Computed values

With WC, we obtain for ZnY2Se4 (Fd-3m) (remark: doubtful: it includes the strain energy of another functional's geometry) an E_form of -1.55 eV atom⁻¹.

Calculations on SbAlP2 (#160) with PET-OMat-S (machine-learned potential) yield an E_form of -0.09 eV atom⁻¹.

With DFT-LDA, we obtain for tin monocarbide (#186) (initialized in form 1 of P63mc) (remark: doubtful: it includes the strain energy of another functional's geometry) an E_form of 0.84 eV atom⁻¹.

With PBE+D3(BJ), we obtain for MgZn3S3Te (P3m1) (remark: doubtful: it includes the strain energy of another functional's geometry) an E_form of -0.85 eV atom⁻¹.

With DFT (PBE), we obtain for Nd2VCrO6 (#123) an E_form of -2.74 eV atom⁻¹.

Calculations on Rb2GdAgI6 (#225) with PBE+U yield an E_form of -1.41 eV atom⁻¹.

With DFT (PBEsol), we obtain for Cr3RuCN3 (P3m1) an E_form of -0.31 eV atom⁻¹.

Calculations on NiGa2S2Se2 (#5) with DFT (PBEsol) yield an E_form of -0.45 eV atom⁻¹.